r²SCAN+rVV10 run on amorphous SiO₂ film surface with an areal OH density of 4.1/nm², reaction O-H* + ZnEt2 → O-ZnEt* + C2H6 (ZnEt2 = diethylzinc) at a full inhibitor layer of (dimethylamino)trimethylsilane (bound by SiMe3(NMe2) + H* → SiC3H9* + C2H7N; 2.8 per nm²), less one molecule per cell,, slab cell with a surface area of 1.45 nm² (remark: not checked against measurements; one patch of a glass that a learned potential made; the slab has a lower form) finished: transition-state energy relative to the separated reactants = 0.16 eV, barrier height measured from the adsorbed state = 0.94 eV, reaction energy to the adsorbed products, relative to the separated reactants = -1.70 eV, overall reaction energy, separated reactants to separated products = -1.35 eV